Within HSE06 hybrid DFT, the Au_Be defect in β-beryllium oxide (1 of 32 replaced) is found to have a lattice constant a of 4.653 Å, a lattice constant c of 2.708 Å, a mean distance from the doped site to its 4 nearest neighbours of 2.077 Å and a change in volume per atom of 3.606 %.
A (100)-oriented surface of Sr-Zn-In-Sn compound SrZnIn2Sn (I4mm, No. 107) (7.1 Å slab) was studied in r2SCAN meta-GGA, where its work function equals 3.81 eV.
Sr substituting for La (7-fold site) in La2SiO5 (P21/c) (1 in 8) was studied in DFT (PBEsol), where its net spin moment of the cell equals 1 μB and its largest spin moment on one atom equals 0.288 μB.
A (110)-oriented surface of Ba-Cd compound BaCd2 (Imma, No. 74) (11.0 Å slab) was studied in HSE06 hybrid DFT, where its calculated band gap equals 0.00 eV.
Zn substituting for Co in LaIrCoSi2 (I-4m2) (1 in 5) was studied in MS-PBEl (remark: doubtful: it includes the strain energy of another functional's geometry), where its substitution energy equals 1.10 eV.
The Mn_Sb^0 defect (4-fold site) in calcium manganese antimonide CaMnSb2 (P4/nmm, No. 129) (32-atom host supercell) was studied in r2SCAN meta-GGA (remark: not the ground state), where its mean outward shift of the defect site's first shell of neighbours equals -0.249 Å and its largest shift of a host atom equals 0.252 Å.
Within r2SCAN meta-GGA, Ba6Al3InO12 (Amm2) is found to have a mean distance from Al to its 5 nearest neighbours of 1.935 Å.
Within r2SCAN+rVV10, the Va_Mo^0 defect in Mo-Co-Ni compound Mo2CoNi (I4/mmm, No. 139) (pure-element reservoirs, 32-atom supercell) (remark: doubtful: it includes the strain energy of another functional's geometry) is found to have a defect formation energy of 2.68 eV.
Ba4Ca2FeRuSe12 (C2/m, No. 12) was studied in PET-OMat-S (machine-learned potential) (remark: doubtful: the cell and its end members may not have kept one structure), where its energy of mixing from Ba2CaRuSe6 and Ba2CaFeSe6 in the I4/m structure equals 2.331 meV/atom.
A (11-20)-oriented surface of strontium lead selenide SrPbSe2 (R-3m, No. 166) (6.5 Å slab) was studied in MS0, where its calculated band gap equals 0.59 eV.
Within DFT-LDA, the niobium silicide Nb3Si2 (P4/mbm, No. 127) (remark: doubtful: it includes the strain energy of another functional's geometry) is found to have an energy of formation of -0.69 eV per atom.
NiCu5 (C2/m) was studied in DFT-LDA (remark: doubtful: it includes the strain energy of another functional's geometry), where its energy of formation equals 0.03 eV per atom.
The Ce_V defect in calcium vanadium oxide CaV2O5 (Pmmn, No. 59) (1 of 8 replaced) was studied in DSH, where its calculated gap between filled and empty levels equals 3.888 eV, its net spin moment of the cell equals 1 μB and its largest spin moment on one atom equals 0.759 μB.
The Mn_Si defect in stannite Cu2HgSiTe4 (I-42m, No. 121) (1 of 4 replaced) was studied in HSEsol (remark: doubtful: the moment doesn't fit the electron count, so bands are partly filled on this k-mesh), where its calculated widest gap near the Fermi level equals 0.307 eV, its calculated gap between filled and empty levels equals 0.000 eV, its net spin moment of the cell equals 3.75 μB and its largest spin moment on one atom equals 4.306 μB.
Within optB86b-vdW, the La-Cu-Ga compound La2Cu2Ga (P4/mbm, No. 127) is found to have a calculated band gap of 0.00 eV.
Within HISS+SOC, the (11-20) surface of HgAsP (R3m) (3.5 Å film) is found to have a calculated band gap of 0.00 eV.